Simulation summary

HSE06 + Boltzmann transport with a constant mean free path gives YPd2O4 in I4_1/a (r2SCAN-relaxed structure) (remark: the same calculation in r2SCAN missed its lab check; the mean Hall coefficient's sign depends on the scattering that is assumed; so anisotropic that a polycrystal's value can lie far from the mean; numerically unsure, as it hardly conducts in one direction) a Hall carrier density at 295 K from the absolute value of the average Hall coefficient of 4.87 ×10²² cm⁻³.
r²SCAN + Boltzmann transport with a constant mean free path gives Al3Ir in P6_3/mmc (r2SCAN-relaxed structure) (remark: this method missed its lab check; the bands' parts of the mean Hall coefficient nearly cancel, so unequal scattering could change even its sign) a Hall carrier density at 295 K from the absolute value of the average Hall coefficient of 3.03 ×10²² cm⁻³ and a Hall mobility μH at 295 K per nanometer of mean free path of 0.746 cm²/(V s).
LAK + Boltzmann transport with a constant mean free path predicts that copper disulphide in Pnnm (at the r2SCAN equilibrium geometry, lattice constants ordered c < a < b) (remark: the same calculation in r2SCAN missed its lab check) has a Hall carrier density at 295 K from the absolute value of the average Hall coefficient of 3.72 ×10²² cm⁻³ and a Hall mobility μH at 295 K per nanometer of mean free path of 1.37 cm²/(V s).
r²SCAN + Boltzmann transport with a constant mean free path gives Ca5Ge3 in I4/mcm (r2SCAN-relaxed structure) (remark: this method missed its lab check; the structure isn't fully relaxed; its Fermi surface is small, so slight doping could change this greatly; the bands' parts of the mean Hall coefficient nearly cancel, so unequal scattering could change even its sign) a Hall carrier density at 295 K from the absolute value of the average Hall coefficient of 0.596 ×10²² cm⁻³ and a Hall mobility μH at 295 K per nanometer of mean free path of 0.596 cm²/(V s).
r²SCAN + Boltzmann transport with a constant mean free path gives Zr3As2 in Pnma (r2SCAN-optimized geometry with lattice parameters b < c < a) (remark: this method missed its lab check; the bands' parts of the mean Hall coefficient nearly cancel, so unequal scattering could change even its sign) a Hall carrier density at 295 K from the absolute value of the average Hall coefficient of 2.05 ×10²² cm⁻³ and a Hall mobility μH at 295 K per nanometer of mean free path of 0.968 cm²/(V s).
HSE06 + Boltzmann transport with a constant mean free path predicts that Zr5AgSb3 in P6_3/mcm (r2SCAN-relaxed structure) (remark: the same calculation in r2SCAN missed its lab check; so anisotropic that a polycrystal's value can lie far from the mean) has a Hall carrier density at 295 K from the absolute value of the average Hall coefficient of 0.563 ×10²² cm⁻³ and a Hall mobility μH at 295 K per nanometer of mean free path of 4.12 cm²/(V s).
LAK + Boltzmann transport with a constant mean free path gives CaRhIn in Pnma (r²SCAN geometry, b < a < c setting) (remark: the same calculation in r2SCAN missed its lab check) a Hall carrier density at 295 K from the absolute value of the average Hall coefficient of 2.09 ×10²² cm⁻³ and a Hall mobility μH at 295 K per nanometer of mean free path of 2.00 cm²/(V s).
r²SCAN + Boltzmann transport with a constant mean free path gives Ba2Bi3 in Immm (r2SCAN-relaxed structure, a < b < c) (remark: this method missed its lab check; without dispersion, so weakly bound layers or chains may lie too far apart; so anisotropic that a polycrystal's value can lie far from the mean) a Hall carrier density at 295 K from the absolute value of the average Hall coefficient of 0.440 ×10²² cm⁻³ and a Hall mobility μH at 295 K per nanometer of mean free path of 5.25 cm²/(V s).
HSE06 + Boltzmann transport with a constant mean free path gives yttrium nickel borocarbide in I4/mmm (r2SCAN-relaxed structure) (remark: the same calculation in r2SCAN missed its lab check) a Hall carrier density at 295 K from the absolute value of the average Hall coefficient of 2.06 ×10²² cm⁻³ and a Hall mobility μH at 295 K per nanometer of mean free path of 2.89 cm²/(V s).
PBEsol + Boltzmann transport with a constant mean free path predicts that NbPtGe in Pnma (r2SCAN structure, axes b < a < c) (remark: the same calculation in r2SCAN missed its lab check) has a Hall carrier density at 295 K from the absolute value of the average Hall coefficient of 1.59 ×10²² cm⁻³ and a Hall mobility μH at 295 K per nanometer of mean free path of 1.94 cm²/(V s).
r²SCAN+SOC + Boltzmann transport with a constant mean free path gives Lu5Si3 in P6_3/mcm (r2SCAN-relaxed structure) (remark: the same calculation in r2SCAN missed its lab check) a Hall carrier density at 295 K from the absolute value of the average Hall coefficient of 0.492 ×10²² cm⁻³ and a Hall mobility μH at 295 K per nanometer of mean free path of 3.40 cm²/(V s).
HSE06 + Boltzmann transport with a constant mean free path gives NaTl-type lithium aluminide (r2SCAN-relaxed structure) (remark: the same calculation in r2SCAN missed its lab check; the mean Hall coefficient's sign depends on the scattering that is assumed) a Hall carrier density at 295 K from the absolute value of the average Hall coefficient of 5.19 ×10²² cm⁻³ and a Hall mobility μH at 295 K per nanometer of mean free path of 0.233 cm²/(V s).